| Formula | System | Functional | Remark | Thermochemical threshold energy at 0 K [eV] |
|---|---|---|---|---|
| the gas-phase ion-pair formation e⁻ + CH2FCF3 → CF3⁻ + CH2F⁺ + e⁻ | parent molecule: 1,1,1,2-tetrafluoroethane | r²SCAN-D4//ωB97X-D3(BJ) | not checked against measurements | 11.54 |
| the gas-phase dissociative ionization e⁻ + GeHEt2 → GeHEt + C2H5⁺ + 2 e⁻ | - | B2GP-PLYP-D3(BJ)//ωB97X-D3(BJ) | not checked against measurements | 10.06 |
| the gas-phase dissociative electron attachment e⁻ + ZrCl(NH2)3 → Zr(NH2)3⁻ + Cl | - | ωB97M-V//ωB97X-D3(BJ) | not checked against measurements | 5.17 |
| I atom loss on electron ionization of gaseous CoOI2 leaving a rearranged CoOI⁺ cation and 2 free electrons | - | PBE0-D3(BJ)//ωB97X-D3(BJ) | not checked against measurements; includes a large, rough spin-orbit shift; a ground state's spin is unsure; an electronic state is unsure | 10.22 |
| gas-phase dissociative electron attachment e⁻ + GeCl2(OEt) → GeCl2 + OEt⁻ | - | PBE0-D3(BJ)//ωB97X-D3(BJ) | not checked against measurements | 0.16 |
| the gas-phase dissociative ionization e⁻ + Si(O)HMe → Si(O)H + CH3⁺ + 2 e⁻ | - | ωB97M-V//ωB97X-D3(BJ) | not checked against measurements | 13.36 |
| the gas-phase dissociative electron attachment e⁻ + ReOF5 → ReF5⁻ + O | - | ωB97M-V//ωB97X-D3(BJ) | not checked against measurements; far from the other functionals | 1.21 |
| electron-impact polar dissociation of Si(SiCl3) gas to SiCl3⁻ + Si⁺ | - | CCSD(T)//ωB97X-D3(BJ) | not checked against measurements | 7.89 |
| the gas-phase dissociative ionization e⁻ + TeMe(SMe) → TeMe + SMe⁺ + 2 e⁻ | - | B2GP-PLYP-D3(BJ)//ωB97X-D3(BJ) | not checked against measurements | 11.24 |
| gas-phase ion-pair formation e⁻ + Mo(iPrCp)2H → Mo(iPrCp)H⁺ + iPrCp⁻ + e⁻ | - | PBE0-D3(BJ)//ωB97X-D3(BJ) | not checked against measurements; a ground state's spin is unsure | 9.28 |
| gas-phase electron-impact dissociative ionization MoCl2Br + e⁻ → Cl⁺ + MoClBr + 2e⁻ | - | PBE0-D3(BJ)//ωB97X-D3(BJ) | not checked against measurements | 16.91 |
| process RuF(g) + e⁻ → Ru(g) + F⁺(g) + 2e⁻ | - | B2GP-PLYP-D3(BJ)//ωB97X-D3(BJ) | not checked against measurements; includes a large, rough spin-orbit shift; an atom's spin-orbit lowering may be too small | 21.63 |
| the gas-phase ion-pair formation e⁻ + Ti(OtBu)2 → Ti(OtBu)⁺ (rearranged) + OtBu⁻ + e⁻ | - | r²SCAN-D4//ωB97X-D3(BJ) | not checked against measurements | 9.31 |
| gas-phase dissociative electron attachment e⁻ + SnCl2(NMe2) → SnCl2⁻ + NMe2 | - | B2GP-PLYP-D3(BJ)//ωB97X-D3(BJ) | not checked against measurements | -0.50 |
| gas-phase dissociative electron attachment e⁻ + MoCl(NCMe)2 → MoCl(NCMe)⁻ + MeCN | NCMe: acetonitrile | PBE0-D3(BJ)//ωB97X-D3(BJ) | not checked against measurements | -0.49 |
| gas-phase electron-impact dissociative ionization ZrCl(NH2)3 + e⁻ → Cl⁺ + Zr(NH2)3 + 2e⁻ | - | CCSD(T)//ωB97X-D3(BJ) | not checked against measurements | 18.12 |
| the gas-phase dissociative ionization e⁻ + GaHEt2 → GaEt2 + H⁺ + 2 e⁻ | - | r²SCAN-D4//ωB97X-D3(BJ) | not checked against measurements | 16.89 |
| the gas-phase ion-pair formation e⁻ + SiHClBrI → SiClBrI⁺ + H⁻ + e⁻ | - | ωB97M-V//ωB97X-D3(BJ) | not checked against measurements | 10.44 |
| Pt(CO)3⁺ + NH3 + 2e⁻ channel in electron ionization of gas-phase Pt(CO)3(NH3) | - | ωB97M-V//ωB97X-D3(BJ) | not checked against measurements | 8.60 |
| gas-phase dissociative ionization e⁻ + AlCl3(PMe3) → AlCl3 + PMe3⁺ + 2 e⁻ | - | PBE0-D3(BJ)//ωB97X-D3(BJ) | not checked against measurements | 9.28 |
| gas-phase dissociative ionization e⁻ + Hf(OMe)3(SMe) → Hf(OMe)2(SMe)⁺ + OCH3 + 2 e⁻ | - | ωB97M-V//ωB97X-D3(BJ) | not checked against measurements | 11.23 |
| gas-phase negative ion formation via e⁻ + AlHI2 → AlI2⁻ + H | - | r²SCAN-D4//ωB97X-D3(BJ) | not checked against measurements | 0.80 |
| electron-induced heterolytic cleavage AlHF → AlH⁺ + F⁻ in the gas phase | - | CCSD(T)//ωB97X-D3(BJ) | not checked against measurements | 10.22 |
| gas-phase electron-impact dissociative ionization SnH(OH)3 + e⁻ → H⁺ + Sn(OH)3 + 2e⁻ | - | CCSD(T)//ωB97X-D3(BJ) | not checked against measurements | 16.70 |